DFT results

formula & space group & system & theory & lowest zone-centre optic mode frequency (negative when imaginary) [cm^-1] \\
\hline
ordered Cd₀.₅Hg₀.₅S₀.₅Te₀.₅ & P3m1, #156 & -1% biaxial strain in the (0001) plane & PET-OMat-S (machine-learned potential) & 24.69 \\
TiNbRu₄Al₂ intermetallic & Pmm2, #25 & - & PET-OMat-S (machine-learned potential) & 114.3 \\
indium gallium phosphide (In₂GaP₃) & Imm2, #44 & +1.6% uniaxial strain along [010], other dimensions held & PET-OMAD-S (machine-learned potential) & 66.06 \\
NiAs-type CrSb & P63/mmc & at 5 GPa & GGA-PBEsol & 154.3 \\
gallium monoarsenide & R3̄m, #166 & - & GFN1-xTB (tight binding) & 42.29 \\
NiSb2 & Pnnm & +1.6% biaxial strain in the (010) plane, other dimensions held & GGA-PBEsol & 82.66 \\
gray selenium (Se) & - & +0.8% biaxial strain in the (0001) plane & PBE+D3(BJ) & 123.4 \\
InGaSSe & P-6m2 & -3% uniaxial strain along [0001], other dimensions held & PBE+D3(BJ) & 27.06 \\